First-principles data

Formula & Symmetry & System & Functional & Remark & Result \\
\hline
polar orthorhombic (Pca2_1) ZrO$_{2}$, Si on 6.25% of cation sites, uncompensated O vacancies on 1.56% of O sites & - & 0 GPa, one Zr$_{30}$Si$_{2}$O$_{63}$ quasirandom supercell, spatially uniform +P to −P switching, cross-plane oxygen motion through Pbcm & r²SCAN+rVV10 & not checked against measurements & polarisation switching barrier 155.5 meV per formula unit; energy difference between the reversed and initial states at fixed dopant positions 19.3 meV per formula unit; half the switched polarization along c 76.5 μC/cm2 \\
C at the asymmetric 33.6° grain boundary (-2 -13 5)/(-3 -3 2) (Σ33) in bcc Mo & - & lowest arrangement found, 2.86 solute atoms per nm² & r²SCAN + Landauer transport & this method missed its lab check on pure metals' clean boundaries; a lower structure may exist & additional specific resistance due to the solute 0.175 fΩ m²; RA product 1.01 fΩ m²; R̄ (incident from ($\bar{2}$ $\bar{1}$3 5) grain) 55.5 %; R̄ (incident from ($\bar{3}$ $\bar{3}$ 2) grain) 54.9 %; area-normalized Landauer conductance 0.5444 ×10¹⁵ S/m² \\
a-InGaZnO$_{4}$ (low density, 4.75 g/cc) & - & O atom (bonded to 2 In and 1 Zn at 1.99 to 2.08 Å), pristine, quenched model 7 & HSE06 on r²SCAN geometries & such values missed their lab check; a learned potential made the glass & ¹⁷O C_Q 5.06 MHz \\
aqueous cleavage of the Si-O bond of Si(C2H5)(OH)2-OSiH3 (a cluster model of a low-k film or a silane's monolayer) by acid hydrolysis with H3O⁺ & - & 3 additional explicit water molecules, 1 M etchant, associative mechanism & r²SCAN-D4/SMD//B3LYP-D4 & this method missed its lab check; the change with temperature is unreliable; probably too high, as the hydronium must stay beside the bond & log10 k (Eyring, per bond, k in s⁻¹, 80 °C, 1 M etchant) -1.9; log10 k (Eyring, per bond, k in s⁻¹, 160 °C, 1 M etchant) -1.1 \\
baddeleyite-type hafnium(IV) oxide & - & $\mathrm{Fe_{Hf}}$, net magnetization 5 μB (q = +1), 4 μB (q = 0) & HISS & the spin is unsure; a lower electronic state was found; such values missed their lab check & structural relaxation energy of the q = +1 state from the atomic positions of the q = 0 state 1.41 eV; S (q = +1, from the q = 0 geometry) 43; ħΩ (charge +1, +1/0 configuration coordinate) 28 meV; structural relaxation energy of the q = 0 state from the atomic positions of the q = +1 state 1.45 eV; S (q = 0, from the q = +1 geometry) 44; ħΩ (charge 0, +1/0 configuration coordinate) 29 meV \\
Ru(0001) (clean surface) & - & Cl atom (bonded to 3 Ru of the surface) of the adsorbed product of the step WCl5 → WCl4* + Cl*, θ = 0.99 nm⁻² & r²SCAN on r²SCAN+rVV10 geometries & the product may have lower forms & Q$_{Bader}$ of Cl (ground state) -0.46 e; Cl Bader charge (core-hole state, incl. hole charge) -0.02 e; gain in QTAIM electron population of the adsorbate due to the core hole (exaggerates the charge transfer) 0.64 \\
hafnium monosilicide & No. 62 & $\mathrm{V_{Hf}}$ & r²SCAN + dilute-defect thermodynamics with r²SCAN vibrations & this method missed its lab check on diffusion in compounds & log10 of the equilibrium defect concentration per lattice site at 400 °C in the stoichiometric crystal -16.4; log₁₀ of the thermal-equilibrium defect concentration per lattice site at 400 °C for an 0.2 at.% Hf excess -30.4; log₁₀ of the thermal-equilibrium defect concentration per lattice site at 400 °C for an 0.2 at.% Si excess -5.9 \\
α-cristobalite SiO$_{2}$(101) with a single-silanol density of 4.9 nm⁻² & - & band of the symmetric N-H stretch of NH2 bonded to Hf and N (one mode per cell) at the reacting site after the step O-HfCl3* + N2H4 → O-HfCl2(NHNH2)* + HCl (earlier: HfCl4 binds at O-H and loses Cl as HCl), 1.6 nm² supercell & GGA-PBEsol & not checked against measurements; the product may have lower forms; rough, from few k-points & I$_{IR}$ per cell (in-plane, x + y) 7.6 km/mol \\
gaseous CH2=C=O & - & name: ketene & binary-encounter-Bethe (BEB) theory on Hartree-Fock orbitals with an ωB97M-V threshold & not checked against measurements & electron ionization (EI) cross-section peak energy 86 eV \\
an SnS-type monolayer of SnS & - & at -1% biaxial strain, relaxed from a polar start & r²SCAN+rVV10 & not checked against measurements & 2D stress in the armchair direction (tensile positive) -0.32 N/m; σ$_{zigzag}$ (2D, tension positive) -0.58 N/m \\
elemental silicon-I & - & Fe diffusing interstitially, path: the lowest for long-range travel, charge 0 & HSE & the same calculation in r2SCAN missed its lab check & activation volume for migration (positive when the barrier increases with pressure) 5.9 Å^3; dE_m/dε for in-plane biaxial strain, (001) plane (ε > 0 in tension, min. over orientations) -46 meV/%; dE_m/dε for in-plane biaxial strain, (001) plane (ε > 0 in tension, max. over orientations) -45 meV/%; min. dE_m/dε over orientations (uniaxial stress ∥ [110], tensile ε > 0) -28 meV/%; maximum strain derivative of the migration barrier over orientations, uniaxial stress along [110] (tensile strain positive) -15 meV/% \\
amorphous In-Ga-Zn oxide (In:Ga:Zn = 1:3:6) & - & O atom (bonded to 1 Ga and 3 Zn; 2.78 Å from the defect) at an O vacancy holding two H (charge 0; as two H on metals; the missing O was bonded to 1 In, 1 Ga and 1 Zn; nearest metals Ga at 2.2 Å, Zn at 2.2 Å, In at 2.3 Å, Zn at 3.3 Å and Zn at 3.5 Å) & HSE06 on r²SCAN geometries & such values missed their lab check; a learned potential made the glass & ¹⁷O C_Q -0.90 MHz \\
aqueous cleavage of the Si-N bond of SiF2-NH in the ring SiF2NH(SiH2NH)2 (a cluster model of silicon nitride) by F⁻ & - & 3 additional explicit water molecules, 1 M etchant, associative mechanism & PBE0-D3(BJ)/SMD//B3LYP-D4 & this method missed its lab check; ωB97M-V's Si-N barriers are far below those from measured etch rates & Gibbs free energy barrier at 25 °C (largest rise from the reactants or any preceding minimum) 76.6 kJ mol⁻¹; log10 k (Eyring, per bond, k in s⁻¹, 25 °C, 1 M etchant) -0.6 \\
wolfram & No. 229 & under uniaxial tension along [211], all other stress components relaxed & r²SCAN & - & shortest W–W bond length at peak stress among bonds present in the unstrained crystal 2.67 Å; max. W-W interatomic distance at max. stress (zero-strain neighbor list) 3.49 Å \\
gas-phase reaction [Ga(OMe)3]2 → 2 Ga(OMe)3 & - & - & a collision-limit estimate on CCSD(T)//PBE0-D3(BJ) & not checked against measurements & log10 of the upper limit to the high-pressure-limit rate constant (s⁻¹) at 200 °C -3.3; log10 of the upper limit to the high-pressure-limit rate constant (s⁻¹) at 300 °C 0.7; log10 of the upper limit to the high-pressure-limit rate constant (s⁻¹) at 400 °C 3.5 \\
face-centered cubic platinum & - & $\mathrm{Cr_{Pt}}$ & RPBE & the same calculation in PBEsol missed its lab check & one third of the trace of the isotropic elastic dipole tensor, Tr(P)/3 (positive if the defect expands the lattice) -3.3 eV \\
cobalt segregated at the Ru(0001)∥TiN(001) coincidence interface & - & solute coverage 1 atom per 1.01 nm², 16:11 coincidence cell, 4.3° rotation, TiN strained 3.1% and -0.2% & r²SCAN & this method missed its lab check; an idealized interface, with no sites tried inside the TiN & ΔW$_{sep}$ per solute atom (Rice-Wang), solute on the TiN fracture surface, negative for embrittlement 2.84 eV; change in work of separation per unit area, solute on the TiN fracture surface 0.45 J/m² \\
monoclinic gallium sesquioxide & - & $\mathrm{Ni_{Ga}}$, charge 0, spin 1/2, on the Ga site with 6 O at a mean 2.00 Å, about C1 symmetry, nucleus: Ni with 6 O at 1.89 to 2.12 Å, part of the defect and with the most spin & HSE & transition-metal guests' couplings missed their lab check; much of the isotropic part may be the PAW potential's error; the orbital term is left out, and may be large & smallest-magnitude principal value of the ⁶¹Ni hyperfine tensor -87.2 MHz; ⁶¹Ni A-tensor principal value (middle by magnitude) 103 MHz; largest-magnitude principal value of the ⁶¹Ni hyperfine tensor 156 MHz; core-polarization component of the isotropic ⁶¹Ni HFCC 90.1 MHz \\
AlB2-type MgB2 & P6/mmm & r2SCAN structure & r²SCAN & - & ρλ along the a axis at constant λ 8.61 ×10⁻¹⁶ Ω m²; (ρ₀λ)_c, constant mean free path 11.1 ×10⁻¹⁶ Ω m²; resistivity times electron mean free path (same λ for all states, from the directional mean of the conductivity) 9.29 ×10⁻¹⁶ Ω m² \\
SbH$_{2}$⁻ formation by dissociative electron capture in gaseous SbH$_{2}$(vinyl) with loss of a C$_{2}$H$_{3}$ radical & - & - & B2GP-PLYP-D3(BJ)//ωB97X-D3(BJ) & not checked against measurements & thermochemical threshold at 0 K 1.49 eV \\
isolated neutral Y–Tc diatomic system & - & lowest electronic state found, head-on collision, vs. center-of-mass energy & scalar-relativistic Hartree-Fock & not checked against measurements & closest-approach distance at 3000 eV 0.4705 Å \\
unmodified copper (111) & - & ordered monolayer of the thiol C2H6S (R-SH → RS* + ½ H2, R = ethyl), coverage 4.55 molecules nm⁻², 1 per surface cell & rev-vdW-DF2 & not checked against measurements; without the metal adatoms that real thiolates bind & grafting energy per molecule from the vapour onto the ungrafted surface (favourable when negative) -1.20 eV; ΔE$_{rxn}$ per unit area (vs uncoated surface + gas, negative if exothermic) -5.5 eV/nm² \\
beta-Si$_{3}$N$_{4}$ (0001) surface, 6.0 NH$_{2}$/nm² + 6.0 NH/nm² & - & reaction N-Hf(NEtMe)3* + NH3 → N-Hf(NH2)(NEtMe)2* + HNEtMe (co-reactant's ligand exchange; following N-H* + Hf(NEtMe)4 → N-Hf(NEtMe)3* + HNEtMe; the grafted Hf is bonded to one NH and one NH2 of the surface), surface cell area 1.50 nm² & transition-state theory on RPBE//r²SCAN+rVV10 & r2SCAN+rVV10 missed its lab check on barriers & base-10 logarithm of the per-site rate (s⁻¹, per free site) of barrier crossing from the gas at 1 Torr and 100 °C -7.2; base-10 logarithm of the per-site rate (s⁻¹, per free site) of barrier crossing from the gas at 1 Torr and 200 °C -5.2; base-10 logarithm of the per-site rate (s⁻¹, per free site) of barrier crossing from the gas at 1 Torr and 300 °C -3.8; base-10 logarithm of the per-site rate (s⁻¹, per free site) of barrier crossing from the gas at 1 Torr and 400 °C -2.9; lg(k/s⁻¹), adsorbed state → TS, at 100 °C -1.0; lg(k/s⁻¹), adsorbed state → TS, at 200 °C 2.0 \\
layered hexagonal GaN alloyed with Sc (37.5% of the cation sublattice), flat layers imposed & - & no applied stress, one SQS realization with cell contents Ga$_{30}$Sc$_{18}$N$_{48}$ & LDA & not checked against measurements & E − E$_{wz}$ 145.9 meV per formula unit \\